## trigonal LaFeTeO$_{6}$ in #163
r²SCAN+U results
maximum local magnetic moment: 4.02 Bohr magnetons
saturation magnetization: 0.00 T
FM stabilisation energy against the most favourable competing order: -3 meV per magnetic atom